Compound; Space group; Case; Functional; Remark; Result
hydroxylated α-Al2O3(0001), with 15.3 bridging OH per nm²; -; "band of the C-C stretch of CH bonded to two C and Hf (mixed with the bend of CH bonded to two C and Hf; the highest in wavenumber of 4 such; one mode per cell) at the reacting site after the step O-H* + Hf(MeCp)2Me(OMe) → O-Hf(MeCp)2(OMe)* + CH4, 1.4 nm² cell"; r2SCAN+rVV10; "not checked against measurements; the product may have lower forms"; infrared intensity I_⊥ (per cell, field perpendicular to the surface plane) 0.1 km/mol
amorphous multicomponent oxide with In, Ga and Zn cations in a mole ratio of 3:1:2; -; "Zn atom (bonded to 4 O; to 5 O without the defect; 3.61 Å from the defect) at an O vacancy holding one H (charge -1; as H on metal; the missing O was bonded to 2 In, 1 Ga and 1 Zn; nearest metals Zn at 1.9 Å, Ga at 2.0 Å, In at 2.1 Å, In at 2.4 Å and Ga at 3.4 Å)"; HSE06 on r2SCAN geometries; "such values missed their lab check; a learned potential made the glass; it may ionize in a larger cell; metals trap two of the electrons, and in HSE06 such forms are almost never as stable as charge +1"; C_Q (e²qQ/h) of ⁶⁷Zn 19.1 MHz
β-Si3N4(0001) with a mixed termination of Si-H at 6.0 nm⁻² and NH at 6.0 nm⁻²; -; reaction N-H* + HfCl4 → N-HfCl3* + HCl, 1.50 nm² of surface per supercell; r2SCAN+rVV10; -; "Bader net atomic charge of the reacting N at the saddle point -2.10 e; Bader net atomic charge of the reacting H at the saddle point 0.36 e; Bader net atomic charge of the reacting Hf at the saddle point 2.43 e; Bader net atomic charge of the reacting Cl at the saddle point -0.45 e"
amorphous Ga2O3; -; "O atom (neighbours Ga at 1.87 Å (which has 4 O), Ga at 1.88 Å (5 O), Ga at 1.89 Å (4 O); 2.4 Å from the defect) at an O vacancy (charge 0; the missing O was bonded to 4 Ga; nearest metals Ga at 1.5 Å, Ga at 1.8 Å, Ga at 2.3 Å, Ga at 2.3 Å and Ga at 3.4 Å)"; r2SCAN with a full core hole; "such values missed their lab check; a learned potential made the glass"; "O K-edge absorption onset shift relative to the same atom without the defect 0.01 eV; O K-edge XAS centroid shift vs. the same atom in the defect-free structure -0.20 eV"
Ca3Ag2Al7; R-3m; r2SCAN lattice parameters and atomic positions; r2SCAN + SOC + Boltzmann transport with a constant mean free path; not checked against measurements; "three-axis average of the transverse orbital MR at a field-mean free path product of 100 T nm 2.8 %; three-axis average of the transverse orbital MR at a field-mean free path product of 1000 T nm 59 %; longitudinal orbital magnetoresistance Δρ/ρ at Bℓ = 100 T nm, averaged over three axes 1.1 %; longitudinal orbital magnetoresistance Δρ/ρ at Bℓ = 1000 T nm, averaged over three axes 19 %"
hydrogen interstitial defect in amorphous In-Ga-Zn oxide of metal composition In:Ga:Zn = 1:1:2; -; charge +1 (hydroxyl), O–Zn bond lengths 2.03 and 2.11 Å, O–In 2.18 Å, H to next O 2.06 Å; r2SCAN; "a learned potential made the glass; this method's wavenumbers just missed their lab check"; "harmonic ν(O-H) 3421 1/cm; O-H bond length 0.983 angstrom; net atomic charge of H from Bader analysis 0.60 e"
reaction Ru(Me-amd)2(CO)2* → Ru(CH3NC(CH3)NCH2)(Me-amd)(CO)2* + H* on Ru/Si-terminated CsCl-type RuSi(110); -; Me-amd: N,N'-dimethylacetamidinate; RPBE//rev-vdW-DF2; this method puts whole depositions too far uphill; reaction energy E_rxn, non-interacting separate adsorbates 0.30 eV
HF on Ru(0001) precovered with 0.25 ML O in hcp sites, (2×2) cell; -; molecular adsorbate, areal density 0.99 nm⁻²; r2SCAN+rVV10; not checked against measurements; adsorbate binding energy E_b (more negative = stronger binding) -0.55 eV
amorphous InGaZnO4 quenched at 3 K/ps; -; O atom (neighbours Zn at 1.95 Å (which has 4 O), Ga at 1.97 Å (4 O), Zn at 2.02 Å (4 O), Zn at 2.18 Å (5 O)), defect-free quenched configuration #2; r2SCAN ΔSCF; "not checked against measurements; a learned potential made the glass"; ΔE_B(O 1s) with respect to the pristine-film O average 0.31 eV
gaseous SiH2(SiMe3); -; name: dihydrido(trimethylsilyl)silicon; binary-encounter-Bethe (BEB) theory on Hartree-Fock orbitals with an ωB97M-V threshold; not checked against measurements; "electron collisional ionisation rate coefficient in a Maxwellian plasma with kT_e = 2 eV 7.1e-16 m³/s; electron collisional ionisation rate coefficient in a Maxwellian plasma with kT_e = 3 eV 4.5e-15 m³/s; electron collisional ionisation rate coefficient in a Maxwellian plasma with kT_e = 5 eV 2.6e-14 m³/s; electron collisional ionisation rate coefficient in a Maxwellian plasma with kT_e = 10 eV 1.2e-13 m³/s"
Ge in place of one Si atom in the top plane of the Si-terminated CoSi2(111) surface; -; -; RPBE on rescaled rev-vdW-DF2 geometries; "the same calculation in rev-vdW-DF2 missed its lab check on pure metals; the thin clean slab is slightly more stable with its upper planes slid"; "substitution energy of Ge for Si relative to bulk Ge and bulk Si 0.01 eV; E_segr from a like site at 6.1 Å depth to this site (negative if exothermic) -0.72 eV"
amorphous multicomponent oxide with In, Ga and Zn cations in a mole ratio of 1:1:4; -; "Zn atom (bonded to 4 O; 3.71 Å from the defect) at an O vacancy holding one H (charge -1; as H on metal; the missing O was bonded to 1 Ga and 2 Zn; nearest metals Zn at 1.6 Å, Zn at 1.7 Å, Zn at 2.1 Å, Zn at 2.2 Å and Zn at 3.3 Å)"; LAK on r2SCAN geometries; "such values missed their lab check; a learned potential made the glass; it may ionize in a larger cell; metals trap two of the electrons, and in HSE06 such forms are almost never as stable as charge +1; includes a lasting rearrangement of the glass"; C_Q (e²qQ/h) of ⁶⁷Zn -22.7 MHz